DFT results

r2SCAN gives the lithium silver chloride LiAgCl2 (#122) an electron effective mass of 0.47 m_e.

r2SCAN+rVV10 gives C12H10Cu3I3N6 (#2) an electron effective mass of 7.50 m_e.

r2SCAN predicts that the sodium dysprosium protactinium sulfide Na3Dy3PaS8 (#166) has an electron effective mass of 0.95 m_e.

r2SCAN gives Na4Ru(NO2)6·H2O (#15) an electron effective mass of 4.50 m_e.

r2SCAN+rVV10 gives CsPBr3 (#2) an electron effective mass of 1.10 m_e.

r2SCAN gives Pm2TbHoN4 (P2/m) an electron effective mass of 0.16 m_e.

r2SCAN gives Sr2SeF2 (#139) an electron effective mass of 0.68 m_e.

r2SCAN+U gives olivine-type MgCoSiO4 an electron effective mass of 9.40 m_e.

r2SCAN+rVV10 predicts that C10H20I2N2O2Si2 (#14) has an electron effective mass of 19.00 m_e.

r2SCAN gives Ca2NF (#160) an electron effective mass of 0.45 m_e.

r2SCAN+U predicts that CrAsO4 (Cmmm) has an electron effective mass of 0.69 m_e.

r2SCAN+rVV10 gives Tl9SmTe6 (I4/m) an electron effective mass of 0.22 m_e.